{"compound": "trigonal MoV₅", "space_group": "P-3m1", "system": "tungsten replacing vanadium (W_V) (site 1 of 3), 1 of 30 replaced", "method": "PBEsol", "electronic density of states near the Fermi level (within about 0.4 eV) [states/eV per atom]": 1.338}
{"compound": "rhombohedral Co₃FeSi₄", "space_group": "R3", "system": "neutral silicon-on-iron antisite defect (SiFe), 32 atoms per supercell", "method": "PBEsol", "electronic density of states near the Fermi level (within about 0.4 eV) [states/eV per atom]": 0.370, "net spin magnetisation per cell [Bohr magnetons]": 0.000, "maximum atom-resolved spin moment [Bohr magnetons]": 0.000}
{"compound": "BiNO4", "space_group": "Aem2", "method": "SG4", "directionally averaged hole effective mass (harmonic mean) [m_e]": 3.021}
{"compound": "hexagonal PbKP", "space_group": "P6₃mc", "system": "carbon replacing phosphorus (CP), with 25% carbon", "method": "r²SCAN", "remark": "doubtful", "maximum atom-resolved spin moment [Bohr magnetons]": 0.669}